At the r²SCAN level, Mg$_{2}$NbPt$_{3}$Sb$_{3}$ (Cc, no. 9) shows an electric field gradient (EFG) V$_{zz}$ at niobium nuclei of -0.93 ×10²¹ V/m², an electric field gradient asymmetry η at the niobium nucleus of 0.42, a Nb quadrupolar coupling constant C$_{Q}$ (absolute value) of 7.20 MHz and a highest Nb NQR frequency of 1.18 MHz.
According to r²SCAN, Mg$_{2}$AgIn (Pmm2, no. 25) has an electric field gradient (EFG) V$_{zz}$ at silver nuclei of -0.65 ×10²¹ V/m², an electric field gradient asymmetry η at the silver nucleus of 0.08, an electric field gradient (EFG) V$_{zz}$ at indium nuclei of 5.73 ×10²¹ V/m², an electric field gradient asymmetry η at the indium nucleus of 0.23, an In quadrupolar coupling constant C$_{Q}$ (absolute value) of 107 MHz and a highest In NQR frequency of 17.8 MHz.
According to r²SCAN, U$_{2}$PN$_{2}$ (P$\bar{3}$m1, no. 164) has an electric field gradient (EFG) V$_{zz}$ at phosphorus nuclei of 1.01 ×10²¹ V/m², an electric field gradient asymmetry η at the phosphorus nucleus of 0.00, an electric field gradient (EFG) V$_{zz}$ at nitrogen nuclei of -0.32 ×10²¹ V/m², an electric field gradient asymmetry η at the nitrogen nucleus of 0.00, a N quadrupolar coupling constant C$_{Q}$ (absolute value) of 0.159 MHz and a highest N NQR frequency of 0.119 MHz.
At the r2SCAN+U level, CrTaNbO6 (P42nm) shows an electric field gradient (EFG) V$_{zz}$ at chromium nuclei of -3.47 ×10²¹ V/m², an electric field gradient asymmetry η at the chromium nucleus of 0.13, a Cr quadrupolar coupling constant C$_{Q}$ (absolute value) of 12.6 MHz, a highest Cr NQR frequency of 6.32 MHz, an electric field gradient (EFG) V$_{zz}$ at tantalum nuclei of 8.37 ×10²¹ V/m² and an electric field gradient asymmetry η at the tantalum nucleus of 0.02.
According to r2SCAN+rVV10, Te$_{2}$SO$_{7}$ (Pmn2$_{1}$, no. 31) has an electric field gradient (EFG) V$_{zz}$ at tellurium nuclei of -40.8 ×10²¹ V/m², an electric field gradient asymmetry η at the tellurium nucleus of 0.32, an electric field gradient (EFG) V$_{zz}$ at sulfur nuclei of 4.48 ×10²¹ V/m², an electric field gradient asymmetry η at the sulfur nucleus of 0.01, a S quadrupolar coupling constant C$_{Q}$ (absolute value) of 7.52 MHz and a highest S NQR frequency of 3.76 MHz.
At the r²SCAN level, NiRhB (C2/m) shows an electric field gradient (EFG) V$_{zz}$ at nickel nuclei of -2.84 ×10²¹ V/m², an electric field gradient asymmetry η at the nickel nucleus of 0.26, a Ni quadrupolar coupling constant C$_{Q}$ (absolute value) of 11.1 MHz, a highest Ni NQR frequency of 5.63 MHz, an electric field gradient (EFG) V$_{zz}$ at rhodium nuclei of -1.75 ×10²¹ V/m² and an electric field gradient asymmetry η at the rhodium nucleus of 0.56.
According to r2SCAN+rVV10, Cs2Np2ZrSe6 (C2/m) has an electric field gradient (EFG) V$_{zz}$ at cesium nuclei of -11.3 ×10²¹ V/m², an electric field gradient asymmetry η at the cesium nucleus of 0.13, a Cs quadrupolar coupling constant C$_{Q}$ (absolute value) of 0.935 MHz, a highest Cs NQR frequency of 0.200 MHz, an electric field gradient (EFG) V$_{zz}$ at zirconium nuclei of 0.57 ×10²¹ V/m² and an electric field gradient asymmetry η at the zirconium nucleus of 0.87.
According to r²SCAN, TaMn$_{4}$Ir (F$\bar{4}$3m, no. 216) has an electric field gradient (EFG) V$_{zz}$ at tantalum nuclei of -0.94 ×10²¹ V/m², an electric field gradient asymmetry η at the tantalum nucleus of 0.00, a Ta quadrupolar coupling constant C$_{Q}$ (absolute value) of 72.0 MHz, a highest Ta NQR frequency of 15.4 MHz, an electric field gradient (EFG) V$_{zz}$ at manganese nuclei of 1.27 ×10²¹ V/m² and an electric field gradient asymmetry η at the manganese nucleus of 0.60.
According to r2SCAN+rVV10, EuSnP (P4/nmm) has an electric field gradient (EFG) V$_{zz}$ at europium nuclei of 13.9 ×10²¹ V/m², an electric field gradient asymmetry η at the europium nucleus of 0.00, a Eu quadrupolar coupling constant C$_{Q}$ (absolute value) of 304 MHz, a highest Eu NQR frequency of 91.2 MHz, an electric field gradient (EFG) V$_{zz}$ at tin nuclei of -11.6 ×10²¹ V/m² and an electric field gradient asymmetry η at the tin nucleus of 0.00.
At the r²SCAN level, Pt$_{2}$AuIn$_{2}$ (P4/mbm, no. 127) shows an electric field gradient (EFG) V$_{zz}$ at indium nuclei of 12.0 ×10²¹ V/m², an electric field gradient asymmetry η at the indium nucleus of 0.60, an In quadrupolar coupling constant C$_{Q}$ (absolute value) of 224 MHz and a highest In NQR frequency of 36.2 MHz.
According to r²SCAN, LaAcN2 (R-3m) has an electric field gradient (EFG) V$_{zz}$ at nitrogen nuclei of 0.008 ×10²¹ V/m², an electric field gradient asymmetry η at the nitrogen nucleus of 0.00, a N quadrupolar coupling constant C$_{Q}$ (absolute value) of 0.0037 MHz and a highest N NQR frequency of 0.0028 MHz.
At the r²SCAN level, KSrBO$_{3}$ (P6$_{3}$/mmc, no. 194) shows an electric field gradient (EFG) V$_{zz}$ at oxygen nuclei of -6.30 ×10²¹ V/m², an electric field gradient asymmetry η at the oxygen nucleus of 0.55, an O quadrupolar coupling constant C$_{Q}$ (absolute value) of 3.90 MHz and a highest O NQR frequency of 1.11 MHz.
According to r²SCAN, Y$_{4}$GaSbN (Cmcm, no. 63) has an electric field gradient (EFG) V$_{zz}$ at gallium nuclei of -2.55 ×10²¹ V/m², an electric field gradient asymmetry η at the gallium nucleus of 0.07, a Ga quadrupolar coupling constant C$_{Q}$ (absolute value) of 10.6 MHz, a highest Ga NQR frequency of 5.28 MHz, an electric field gradient (EFG) V$_{zz}$ at antimony nuclei of -7.35 ×10²¹ V/m² and an electric field gradient asymmetry η at the antimony nucleus of 0.29.
According to r²SCAN, Mg$_{14}$ZrBi (P$\bar{6}$m2, no. 187) has an electric field gradient (EFG) V$_{zz}$ at zirconium nuclei of -0.65 ×10²¹ V/m², an electric field gradient asymmetry η at the zirconium nucleus of 0.00, a Zr quadrupolar coupling constant C$_{Q}$ (absolute value) of 2.78 MHz, a highest Zr NQR frequency of 0.835 MHz, an electric field gradient (EFG) V$_{zz}$ at bismuth nuclei of -10.0 ×10²¹ V/m² and an electric field gradient asymmetry η at the bismuth nucleus of 0.00.
At the r2SCAN+rVV10 level, NiPS (Pbcn, no. 60) shows an electric field gradient (EFG) V$_{zz}$ at nickel nuclei of -10.7 ×10²¹ V/m², an electric field gradient asymmetry η at the nickel nucleus of 0.02, a Ni quadrupolar coupling constant C$_{Q}$ (absolute value) of 41.9 MHz, a highest Ni NQR frequency of 20.9 MHz, an electric field gradient (EFG) V$_{zz}$ at phosphorus nuclei of -8.17 ×10²¹ V/m² and an electric field gradient asymmetry η at the phosphorus nucleus of 0.94.
According to r²SCAN, BaYGa3O7 (Cmm2) has an electric field gradient (EFG) V$_{zz}$ at barium nuclei of 13.5 ×10²¹ V/m², an electric field gradient asymmetry η at the barium nucleus of 0.99, a Ba quadrupolar coupling constant C$_{Q}$ (absolute value) of 76.8 MHz, a highest Ba NQR frequency of 44.2 MHz, an electric field gradient (EFG) V$_{zz}$ at yttrium nuclei of -14.2 ×10²¹ V/m² and an electric field gradient asymmetry η at the yttrium nucleus of 0.34.
According to r2SCAN+rVV10, YInSnCl6 (P312) has an electric field gradient (EFG) V$_{zz}$ at yttrium nuclei of 0.57 ×10²¹ V/m², an electric field gradient asymmetry η at the yttrium nucleus of 0.00, an electric field gradient (EFG) V$_{zz}$ at indium nuclei of 0.72 ×10²¹ V/m², an electric field gradient asymmetry η at the indium nucleus of 0.00, an In quadrupolar coupling constant C$_{Q}$ (absolute value) of 13.4 MHz and a highest In NQR frequency of 2.24 MHz.
According to r2SCAN+rVV10, BaPaTaS$_{6}$ (P$\bar{3}$1c, no. 163) has an electric field gradient (EFG) V$_{zz}$ at barium nuclei of -1.33 ×10²¹ V/m², an electric field gradient asymmetry η at the barium nucleus of 0.00, a Ba quadrupolar coupling constant C$_{Q}$ (absolute value) of 7.60 MHz, a highest Ba NQR frequency of 3.80 MHz, an electric field gradient (EFG) V$_{zz}$ at protactinium nuclei of -2.91 ×10²¹ V/m² and an electric field gradient asymmetry η at the protactinium nucleus of 0.00.
According to r2SCAN+U, Mn$_{2}$Fe(PO$_{4}$)$_{3}$ (C2/c, no. 15) has an electric field gradient (EFG) V$_{zz}$ at manganese nuclei of -6.23 ×10²¹ V/m², an electric field gradient asymmetry η at the manganese nucleus of 0.17, a Mn quadrupolar coupling constant C$_{Q}$ (absolute value) of 49.7 MHz, a highest Mn NQR frequency of 14.8 MHz, an electric field gradient (EFG) V$_{zz}$ at iron nuclei of -7.47 ×10²¹ V/m² and an electric field gradient asymmetry η at the iron nucleus of 0.93.
At the r²SCAN level, Zr2Rh2Sn (P4/mbm) shows an electric field gradient (EFG) V$_{zz}$ at zirconium nuclei of 8.59 ×10²¹ V/m², an electric field gradient asymmetry η at the zirconium nucleus of 0.60, a Zr quadrupolar coupling constant C$_{Q}$ (absolute value) of 36.6 MHz, a highest Zr NQR frequency of 10.3 MHz, an electric field gradient (EFG) V$_{zz}$ at rhodium nuclei of 9.70 ×10²¹ V/m² and an electric field gradient asymmetry η at the rhodium nucleus of 0.50.
At the r²SCAN level, K5TeO6 (C2/m) shows an electric field gradient (EFG) V$_{zz}$ at tellurium nuclei of -0.59 ×10²¹ V/m² and an electric field gradient asymmetry η at the tellurium nucleus of 0.50.
According to r²SCAN, MgHf5Co6 (Immm) has an electric field gradient (EFG) V$_{zz}$ at magnesium nuclei of -0.23 ×10²¹ V/m², an electric field gradient asymmetry η at the magnesium nucleus of 0.02, a Mg quadrupolar coupling constant C$_{Q}$ (absolute value) of 1.12 MHz and a highest Mg NQR frequency of 0.337 MHz.
According to r²SCAN, BaY$_{2}$Mg$_{9}$ (R$\bar{3}$m, no. 166) has an electric field gradient (EFG) V$_{zz}$ at barium nuclei of -1.14 ×10²¹ V/m², an electric field gradient asymmetry η at the barium nucleus of 0.00, a Ba quadrupolar coupling constant C$_{Q}$ (absolute value) of 6.52 MHz and a highest Ba NQR frequency of 3.26 MHz.
According to r²SCAN, Rh$_{5}$Cu$_{5}$B$_{2}$ (F$\bar{4}$3m, no. 216) has an electric field gradient (EFG) V$_{zz}$ at boron nuclei of -0.69 ×10²¹ V/m², an electric field gradient asymmetry η at the boron nucleus of 0.00, a B quadrupolar coupling constant C$_{Q}$ (absolute value) of 0.676 MHz and a highest B NQR frequency of 0.338 MHz.